Calculated properties

When TaV$_7$N$_8$ [Fmm2, #42] is calculated with DFT-LDA, the formation energy is -1.81 eV per atom.
We ran DFT (PBE) on rutile-type chromium(IV) oxide and found that its density of states within about 0.2 eV of the Fermi level is 0.237 states/eV per atom, its spin polarisation near the Fermi level is 100 % and its largest spin moment on one atom is 1.887 μB.
When GeSi$_5$ [P3m1, #156] is calculated with DFT (PBE), the shear modulus (Hill average) is 62.74 GPa, the Young's modulus (Hill average) is 150.5 GPa, the elastic constant C11 is 174.6 GPa, the elastic constant C12 is 42.51 GPa and the elastic constant C13 is 33.40 GPa.
We ran hybrid DFT (HSE06) on LiBiTi2O6 [R3] and found that its calculated smallest direct gap is 4.162 eV.
We ran DFT (PBE) on TiGe [F-43m, #216] (remark: doubtful: the cell is unstable against strain in DFT) and found that its elastic constant C11 is 51.97 GPa, its elastic constant C12 is 64.96 GPa and its elastic constant C44 is -11.58 GPa.
We ran PET-OMAD-S (machine-learned potential) on a 2D sheet of Ga$_3$TeS$_2$ (+1.5% in-plane uniaxial strain perpendicular to the shortest lattice vector) and found that its energy relative to the unstrained cell is 1.444 meV/atom and its uniaxial stress, positive in tension is 0.970 N/m.
We ran DFT-LDA on CoPt$_2$Ni [P3m1, #156] (+1.5% equibiaxial strain in (0001)) and found that its density of states within about 0.2 eV of the Fermi level is 1.202 states/eV per atom, its mean Fermi velocity is 3.044 10⁵ m/s, its spin polarisation near the Fermi level is -63.82 % and its largest spin moment on one atom is 1.914 μB.
When Cd$_5$ZnS$_2$Se$_4$ [P3m1, #156] is calculated with r2SCAN+D3(BJ) (remark: doubtful: it includes the strain energy of another functional's geometry), the formation energy is -0.76 eV per atom.
We ran r2SCAN+D3(BJ)-ATM on InGaSe$_3$ [R32, #155] and found that its density of states within about 0.2 eV of the Fermi level is 0.116 states/eV per atom.
When ordered CdS$_{0.875}$Se$_{0.125}$ [P3m1, #156] is calculated with DFT (PBEsol), the density is 4.949 g/cm³, the mean distance to the nearest neighbour is 2.533 Å, the lattice constant a is 4.149 Å, the lattice constant c is 27.07 Å and the mean distance from the Cd site to its 4 nearest neighbours is 2.540 Å.
When RuVO$_4$ [Cmmm, #65] (pressure: 5 GPa) is calculated with DFT (PBEsol), the volume is 9.8 Å³ per atom.
We ran DFT (PBE) on MgCd$_2$Zn$_2$S$_5$ [R3m, #160] (pressure: 4 GPa) and found that its change in volume is -5.859 %.